Simulation summary

| compound | case | functional | remark | result |
|---|---|---|---|---|
| β-Si3N4(0001) surface with OH and NH densities of 6.0 and 6.0 per nm², after 5.3 HF per nm² were adsorbed | surface area of 1.50 nm² per cell | r²SCAN+rVV10 | a rebuilt layer, which a real surface needn't reach; the starting surface has a lower form | initial mean Bader charge of surface N later bonded to 1 added H -2.41 e; ⟨q_Bader⟩ after modification, surface N coordinated by 1 added H -2.02 e; mean d(N–Si) of intact back bonds, pre-modification, surface N receiving 1 added H 1.726 Å; avg. N-Si back bond length, modified surface, intact bonds, surface N with 1 added H 1.695 Å |
| clean rutile GeO2(110) surface after O → 2 Cl exchange at 0.9 O sites per nm² | surface area of 1.07 nm² per cell | r²SCAN+rVV10 | sensitive to the slab's thickness | initial mean Bader charge of surface Ge later bonded to 1 added Cl 2.54 e; ⟨q_Bader⟩ after modification, surface Ge coordinated by 1 added Cl 2.48 e; mean d(Ge–O) of intact back bonds, pre-modification, surface Ge receiving 1 added Cl 1.907 Å; avg. Ge-O back bond length, modified surface, intact bonds, surface Ge with 1 added Cl 1.907 Å |
| In0.5Ga0.5As (110) surface, bare before adsorption, with 16.5 × 10¹⁴ Cl atoms/cm² adsorbed | surface area of 1.46 nm² per cell | r²SCAN+rVV10 | a rebuilt layer, which a real surface needn't reach; the alloy is an ordered stand-in | initial mean Bader charge of surface As later bonded to 2 added Cl -0.66 e; ⟨q_Bader⟩ after modification, surface As coordinated by 2 added Cl 0.95 e |
| initially clean Au(111) after adsorption of 10.3 O atoms per nm² | surface area of 0.87 nm² per cell | r²SCAN+rVV10 | a rebuilt layer, which a real surface needn't reach | initial mean Bader charge of surface Au later bonded to 1 added O -0.01 e; ⟨q_Bader⟩ after modification, surface Au coordinated by 1 added O 0.21 e; mean Au–Au back-bond length before modification, for back bonds that stay intact, surface Au bonded to 1 of the added O 2.903 Å; ⟨d(Au–Au)⟩ of the intact back bonds after modification for surface Au bonded to 1 of the added O atoms 2.953 Å |
| initially bare 4H-SiC(11-20) after adsorption of 11.2 HF per nm² | surface area of 1.07 nm² per cell | r²SCAN+rVV10 | a rebuilt layer, which a real surface needn't reach | mean Bader charge of lifted surface C bonded to 2 H from the added atoms, before modification -2.74 e; post-modification mean Bader charge, lifted surface C bonded to 2 added H -1.53 e; mean d(C–Si) of intact back bonds before modification (lifted surface C bearing 2 added H) 1.761 Å; average length of the intact C–Si back bonds after surface modification (lifted surface C bonded to 2 added H) 1.842 Å |
| initially bare GaN(10-10) with 6.1 N per nm² removed and 3 F put in place of each | surface area of 0.99 nm² per cell | r²SCAN+rVV10 | a rebuilt layer, which a real surface needn't reach | initial mean Bader charge of surface Ga later bonded to 1 added F 1.63 e; ⟨q_Bader⟩ after modification, surface Ga coordinated by 1 added F 1.75 e; mean d(Ga–N) of intact back bonds, pre-modification, surface Ga receiving 1 added F 1.920 Å; avg. Ga-N back bond length, modified surface, intact bonds, surface Ga with 1 added F 1.911 Å |
| initially bare InP(110), after adsorbing 4.1 Br per nm² | 1.47 nm² cell | r²SCAN+rVV10 | a rebuilt layer, which a real surface needn't reach | initial mean Bader charge of surface In later bonded to 1 added Br 0.90 e; ⟨q_Bader⟩ after modification, surface In coordinated by 1 added Br 1.09 e; mean d(In–P) of intact back bonds, pre-modification, surface In receiving 1 added Br 2.538 Å; avg. In-P back bond length, modified surface, intact bonds, surface In with 1 added Br 2.585 Å |
| hexagonal La2O3(0001) with 11.6 HCl nm⁻² adsorbed on the initially clean surface | surface area of 1.20 nm² per cell | r²SCAN+rVV10 | a rebuilt layer, which a real surface needn't reach | mean Bader charge of lifted surface O bonded to 1 H from the added atoms, before modification -1.40 e; post-modification mean Bader charge, lifted surface O bonded to 1 added H -1.30 e; mean d(O–La) of intact back bonds before modification (lifted surface O bearing 1 added H) 2.535 Å; average length of the intact O–La back bonds after surface modification (lifted surface O bonded to 1 added H) 2.507 Å |
| SrO-terminated tetragonal SrTiO3 (001), bare before modification, with 7.4 O/nm² substituted by 2 Cl each | surface area of 1.21 nm² per cell | r²SCAN+rVV10 | a rebuilt layer, which a real surface needn't reach | initial mean Bader charge of surface Sr later bonded to 5 added Cl 1.61 e; ⟨q_Bader⟩ after modification, surface Sr coordinated by 5 added Cl 1.60 e; mean d(Sr–O) of intact back bonds, pre-modification, surface Sr receiving 5 added Cl 2.623 Å; avg. Sr-O back bond length, modified surface, intact bonds, surface Sr with 5 added Cl 2.652 Å |
| diamond(111), with one H on each top C atom, after replacing 9.1 H per nm² by F | surface area of 0.88 nm² per cell | r²SCAN+rVV10 | - | initial mean Bader charge of surface C later bonded to 1 added F 0.02 e; ⟨q_Bader⟩ after modification, surface C coordinated by 1 added F 0.55 e; mean C–C back-bond length before modification, for back bonds that stay intact, surface C bonded to 1 of the added F 1.532 Å; ⟨d(C–C)⟩ of the intact back bonds after modification for surface C bonded to 1 of the added F atoms 1.533 Å |
| pristine m-WO3(001) after substitution of S for 2.8 O/nm² | surface area of 1.08 nm² per cell | r²SCAN+rVV10 | - | initial mean Bader charge of surface W later bonded to 1 added S 3.12 e; ⟨q_Bader⟩ after modification, surface W coordinated by 1 added S 2.80 e; mean d(W–O) of intact back bonds, pre-modification, surface W receiving 1 added S 2.007 Å; avg. W-O back bond length, modified surface, intact bonds, surface W with 1 added S 2.010 Å |
| Cl-covered (7.7 per nm²) rearranged C54-TiSi2(001), starting from the bare surface | surface area of 1.57 nm² per cell | r²SCAN+rVV10 | a rebuilt layer, which a real surface needn't reach | initial mean Bader charge of surface Si later bonded to 1 added Cl -0.69 e; ⟨q_Bader⟩ after modification, surface Si coordinated by 1 added Cl 0.05 e |
| hydroxylated α-Al2O3(1-102), with 4.1 terminal OH and 4.1 bridging OH per nm², after replacing 8.2 OH per nm² by F | 1.22 nm² cell | r²SCAN+rVV10 | a rebuilt layer, which a real surface needn't reach; the starting surface has a lower form | mean Bader charge of lifted surface Al bonded to 3 F from the added atoms, before modification 2.58 e; post-modification mean Bader charge, lifted surface Al bonded to 3 added F 2.61 e; mean d(Al–O) of intact back bonds before modification (lifted surface Al bearing 3 added F) 1.932 Å; average length of the intact Al–O back bonds after surface modification (lifted surface Al bonded to 3 added F) 1.737 Å |
| initially clean m-ZrO2(001) after O → 2 F exchange at 0.9 O/nm² (rearranged structure) | surface area of 1.07 nm² per cell | r²SCAN+rVV10 | a rebuilt layer, which a real surface needn't reach | initial mean Bader charge of surface Zr later bonded to 1 added F 2.61 e; ⟨q_Bader⟩ after modification, surface Zr coordinated by 1 added F 2.66 e; mean d(Zr–O) of intact back bonds, pre-modification, surface Zr receiving 1 added F 2.124 Å; avg. Zr-O back bond length, modified surface, intact bonds, surface Zr with 1 added F 2.134 Å |
| Ge(100)-(2×1), with one H on each dimer atom, after adsorbing 3.1 HCl per nm² | 1.28 nm² cell | r²SCAN+rVV10 | a rebuilt layer, which a real surface needn't reach | mean Bader charge of lifted surface Ge bonded to 2 Cl from the added atoms, before modification 0.31 e; post-modification mean Bader charge, lifted surface Ge bonded to 2 added Cl 1.28 e; mean Ge–Ge back-bond length before modification (intact bonds, lifted surface Ge bonded to 2 added Cl) 2.495 Å; Ge–Ge distance following modification, averaged over the intact back bonds of a lifted surface Ge carrying 2 added Cl 2.433 Å |
| ZrN (100) surface, bare before adsorption, with 14.3 × 10¹⁴ Br atoms/cm² adsorbed | surface area of 0.84 nm² per cell | r²SCAN+rVV10 | a rebuilt layer, which a real surface needn't reach; its electronic state is in doubt | mean Bader charge of lifted surface Zr bonded to 4 Br from the added atoms, before modification 1.99 e; post-modification mean Bader charge, lifted surface Zr bonded to 4 added Br 2.32 e; mean d(Zr–N) of intact back bonds before modification (lifted surface Zr bearing 4 added Br) 2.293 Å; average length of the intact Zr–N back bonds after surface modification (lifted surface Zr bonded to 4 added Br) 2.053 Å |